At the PBE0-D3(BJ)//ωB97X-D3(BJ) level, the gas-phase dissociation Zr(MeCp)2 → Zr(MeCp) + MeCp (remark: not checked against measurements; a ground state's spin is unsure) shows a bond dissociation energy (BDE) at 0 K of 4.65 eV.
According to CCSD(T)//ωB97X-D3(BJ), GaFBr → GaBr + F (gas phase) (remark: not checked against measurements) has a bond dissociation energy (BDE) at 0 K of 3.14 eV.
According to ωB97M-V//ωB97X-D3(BJ), the gas-phase dissociation BMe2(OH2) → BMe2 + H2O (remark: not checked against measurements) has a bond dissociation energy (BDE) at 0 K of 0.19 eV.
According to CCSD(T)//ωB97X-D3(BJ), the gas-phase dissociation C2HF3 → CHF=CF + F (parent molecule: trifluoroethylene) (remark: not checked against measurements) has a bond dissociation energy (BDE) at 0 K of 5.45 eV.
At the PBE0-D3(BJ)//ωB97X-D3(BJ) level, the gas-phase dissociation BaH → Ba + H (remark: not checked against measurements) shows a bond dissociation energy (BDE) at 0 K of 2.13 eV.
At the CCSD(T)//ωB97X-D3(BJ) level, TaCl2 → TaCl + Cl (gas phase) (remark: not checked against measurements; includes a large, rough spin-orbit shift; a ground state's spin is unsure) shows a bond dissociation energy (BDE) at 0 K of 5.01 eV.
According to r²SCAN-D4//ωB97X-D3(BJ), the gas-phase dissociation ZnFBr → ZnF + Br (remark: not checked against measurements) has a bond dissociation energy (BDE) at 0 K of 3.85 eV.
At the PBE0-D3(BJ)//ωB97X-D3(BJ) level, the gas-phase dissociation EtC≡CEt → CH3CH2CCCH2CH2 + H (parent molecule: 3-hexyne) (remark: not checked against measurements) shows a bond dissociation energy (BDE) at 0 K of 4.17 eV.
At the PBE0-D3(BJ)//ωB97X-D3(BJ) level, bond scission in a free Zr(OH) molecule yielding Zr and OH (remark: not checked against measurements; an atom's spin-orbit lowering may be too small) shows a bond dissociation energy (BDE) at 0 K of 5.15 eV.
According to r²SCAN-D4//ωB97X-D3(BJ), InCl2Br → InCl2 + Br (gas phase) (remark: not checked against measurements) has a bond dissociation energy (BDE) at 0 K of 3.15 eV.
According to PBE0-D3(BJ)//ωB97X-D3(BJ), PFCl2 → PCl2 + F (gas phase) (remark: not checked against measurements) has a bond dissociation energy (BDE) at 0 K of 4.82 eV.
At the CCSD(T)//ωB97X-D3(BJ) level, SiH3Br → SiH3 + Br (gas phase) (remark: not checked against measurements) shows a bond dissociation energy (BDE) at 0 K of 3.87 eV.
At the B2GP-PLYP-D3(BJ)//ωB97X-D3(BJ) level, the gas-phase dissociation Hdmap → (CH3)2NCH2C(CH3)OH + H (parent molecule: 1-dimethylamino-2-propanol) (remark: not checked against measurements) shows a bond dissociation energy (BDE) at 0 K of 3.80 eV.
According to CCSD(T)//ωB97X-D3(BJ), the gas-phase dissociation ZrCp → Zr + Cp (remark: not checked against measurements; a ground state's spin is unsure; an atom's spin-orbit lowering may be too small) has a bond dissociation energy (BDE) at 0 K of 4.03 eV.
According to ωB97M-V//ωB97X-D3(BJ), the gas-phase dissociation PbI3 → PbI2 + I (remark: not checked against measurements) has a bond dissociation energy (BDE) at 0 K of 0.51 eV.
According to ωB97M-V//ωB97X-D3(BJ), the gas-phase dissociation MoCl3(NEt2) → MoCl3 + NEt2 (remark: not checked against measurements) has a bond dissociation energy (BDE) at 0 K of 2.82 eV.
At the r²SCAN-D4//ωB97X-D3(BJ) level, the reaction Fe(CO)3(N2)(g) → Fe(CO)2(N2)(g) + CO(g) (remark: not checked against measurements; a ground state's spin is unsure) shows a bond dissociation energy (BDE) at 0 K of 1.62 eV.
According to B2GP-PLYP-D3(BJ)//ωB97X-D3(BJ), bond scission in a free Te(OH) molecule yielding Te and OH (remark: not checked against measurements) has a bond dissociation energy (BDE) at 0 K of 2.57 eV.
At the PBE0-D3(BJ)//ωB97X-D3(BJ) level, the gas-phase dissociation Sb(OEt)3 → Sb(OEt)2 + OEt (remark: not checked against measurements; a structure keeps a stray imaginary mode) shows a bond dissociation energy (BDE) at 0 K of 3.04 eV.
According to CCSD(T)//ωB97X-D3(BJ), the reaction GeH(CF3)(g) → GeH(g) + CF3(g) (remark: not checked against measurements) has a bond dissociation energy (BDE) at 0 K of 2.70 eV.
At the CCSD(T)//ωB97X-D3(BJ) level, BCl2(PH3) → BCl(PH3) + Cl (gas phase) (remark: not checked against measurements; a ground state's spin is unsure; a ligand is only loosely held, with no true bond) shows a bond dissociation energy (BDE) at 0 K of 4.09 eV.
According to PBE0-D3(BJ)//ωB97X-D3(BJ), CF2Cl2 → CF2Cl + Cl (gas phase) (remark: not checked against measurements) has a bond dissociation energy (BDE) at 0 K of 3.36 eV.
According to B2GP-PLYP-D3(BJ)//ωB97X-D3(BJ), the gas-phase dissociation TeO2(OH)2 → TeO2(OH) + OH (remark: not checked against measurements) has a bond dissociation energy (BDE) at 0 K of 2.79 eV.
At the ωB97M-V//ωB97X-D3(BJ) level, the gas-phase dissociation Ta(OH)2 → Ta(OH) + OH (remark: not checked against measurements; a ground state's spin is unsure) shows a bond dissociation energy (BDE) at 0 K of 5.86 eV.
At the PBE0-D3(BJ)//ωB97X-D3(BJ) level, the gas-phase dissociation W(vinyl)F5 → WF5 + C2H3 (remark: not checked against measurements) shows a bond dissociation energy (BDE) at 0 K of 2.38 eV.
At the PBE0-D3(BJ)//ωB97X-D3(BJ) level, the gas-phase dissociation SiEt(NMe2)3 → SiEt(NMe2)2 + NMe2 (remark: not checked against measurements) shows a bond dissociation energy (BDE) at 0 K of 3.93 eV.
According to CCSD(T)//ωB97X-D3(BJ), the gas-phase dissociation LaCl2(SMe) → LaCl(SMe) + Cl (remark: not checked against measurements) has a bond dissociation energy (BDE) at 0 K of 5.32 eV.
At the ωB97M-V//ωB97X-D3(BJ) level, RuF3Cl → RuF2Cl + F (gas phase) (remark: not checked against measurements; a ground state's spin is unsure) shows a bond dissociation energy (BDE) at 0 K of 2.97 eV.
At the ωB97M-V//ωB97X-D3(BJ) level, the gas-phase dissociation SiHBrI2 → SiHBrI + I (remark: not checked against measurements) shows a bond dissociation energy (BDE) at 0 K of 2.98 eV.
According to ωB97M-V//ωB97X-D3(BJ), GaCl(NH2)2 → Ga(NH2)2 + Cl (gas phase) (remark: not checked against measurements) has a bond dissociation energy (BDE) at 0 K of 4.58 eV.
At the ωB97M-V//ωB97X-D3(BJ) level, O3 → O2 + O (gas phase) (parent molecule: ozone) (remark: not checked against measurements; spin-contaminated) shows a bond dissociation energy (BDE) at 0 K of 0.69 eV.
At the PBE0-D3(BJ)//ωB97X-D3(BJ) level, bond scission in a free Ir(PH3) molecule yielding Ir and PH3 (remark: not checked against measurements; includes a large, rough spin-orbit shift) shows a bond dissociation energy (BDE) at 0 K of 2.10 eV.